First-principles data

formula  system  theory  remark  aa component of the electronic dielectric tensor  ε_∞ (E ∥ b)  high-frequency dielectric constant along c
RP-type layered perovskite Ba4Zr3O10  (001) epilayer, biaxial strain 0%, SG I4/mmm, ideal R-P axes, a ≤ b  PBEsol on r²SCAN+rVV10 geometries  this method missed its lab check  4.74  4.74  4.78
perovskite CaTiO3 with 1 Bi for Ca and 1 Na for Ca in 8 formula units  lowest arrangement found, stress-free, space group Pm, pseudocubic axes a ≤ b ≤ c  DFT-LDA  the same calculation in PBEsol on the r2SCAN+rVV10 structure missed its lab check  6.55  6.52  6.46
perovskite-phase BaZrO3 with Ga occupying 1 of the Zr sites and F occupying 1 of the O sites in 8 formula units  lowest-energy configuration found, zero stress, space group P1, pseudocubic axes with a ≤ b ≤ c  DFT-LDA  the same calculation in PBEsol on the r2SCAN+rVV10 structure missed its lab check; its symmetry isn't settled  4.82  4.82  4.78
perovskite-phase BaTiO3 with Ca occupying 2 of the Ba sites and Zr occupying 2 of the Ti sites in 8 formula units  solid solution modeled by a single SQS, zero applied stress, Cm space group, a ≤ b ≤ c in pseudocubic notation  PBEsol on r²SCAN+rVV10 geometries  this method missed its lab check; its symmetry isn't settled  5.55  5.55  5.15
a (111) superlattice of perovskite SrTiO3 and BaZrO3  2 and 2 cation planes in turn, stress-free, space group P1, pseudocubic axes a ≤ b ≤ c  GGA-PBEsol  the same calculation in PBEsol on the r2SCAN+rVV10 structure missed its lab check  5.49  5.53  5.55
anatase TiO2 co-doped with 1 In and 1 Ta on Ti sites per 16 formula units  Pmm2 symmetry, lowest in energy of the configurations tested, relaxed at zero stress, axes as in ideal anatase (a ≤ b)  DFT-LDA  the same calculation in PBEsol on the r2SCAN+rVV10 structure missed its lab check  6.58  6.53  5.96
perovskite-phase SrTiO3 with Ca occupying 6 of the Sr sites and Hf occupying 6 of the Ti sites in 8 formula units  one special quasirandom structure, stress-free, space group P1, pseudo-cubic axes ordered a ≤ b ≤ c  PBEsol on r²SCAN+rVV10 geometries  this method missed its lab check  4.74  4.79  4.69
anatase TiO2 co-doped with 1 Bi and 1 Ta on Ti sites per 16 formula units  lowest-energy config. found, stress σ = 0, s.g. P1, ideal anatase axes a ≤ b  GGA-PBEsol  the same calculation in PBEsol on the r2SCAN+rVV10 structure missed its lab check  6.58  6.68  6.07
anatase TiO2 with 2 Y for Ti and 1 W for Ti in 16 formula units  lowest arrangement found, stress-free, space group P1, the ideal anatase cell's axes a ≤ b  GGA-PBEsol  the same calculation in PBEsol on the r2SCAN+rVV10 structure missed its lab check  6.21  5.99  5.56
perovskite-type SrZrO3 with 2 In on the Zr sublattice and 1 vacancy on the O sublattice per 8 formula units  cell relaxed to zero stress, most favorable configuration found, in space group Pm, pseudocubic coordinate system with a ≤ b ≤ c  DFT-LDA  the same calculation in PBEsol on the r2SCAN+rVV10 structure missed its lab check  4.45  4.64  4.64
anatase TiO2 co-doped with 4 Zn and 8 Sb on Ti sites per 12 formula units  configuration: lowest energy found, stress: zero, space group: Cm, axes: ideal anatase with a ≤ b  DFT-LDA  the same calculation in PBEsol on the r2SCAN+rVV10 structure missed its lab check; the gap is narrow, which makes responses unsure  4.51  4.59  4.41
coherent rutile TiO2/ZrO2 multilayer with periodic (101) stacking  cation planes per layer: 1/3, stress: zero, SG Pc, axes: ideal rutile  GGA-PBEsol  the same calculation in PBEsol on the r2SCAN+rVV10 structure missed its lab check  5.23  5.33  6.00
perovskite SrZrO3 with 1 Zn_Zr and 2 Nb_Zr substitutions in 8 formula units  lowest-energy configuration found, zero stress, space group P-1, pseudocubic axes with a ≤ b ≤ c  GGA-PBEsol  the same calculation in PBEsol on the r2SCAN+rVV10 structure missed its lab check  4.85  4.81  4.83
anatase TiO2 co-doped with 1 Y and 1 V on Ti sites per 16 formula units  lowest-energy config. found, stress σ = 0, s.g. P1, ideal anatase axes a ≤ b  GGA-PBEsol  the same calculation in PBEsol on the r2SCAN+rVV10 structure missed its lab check  6.42  6.53  6.06
rocksalt MgO with 2 Nb_Mg and 6 Li_Mg per 16 f.u.  lowest arrangement found, stress-free, space group Fmmm, pseudocubic axes a ≤ b ≤ c  PBEsol on r²SCAN+rVV10 geometries  this method missed its lab check  3.71  3.66  3.66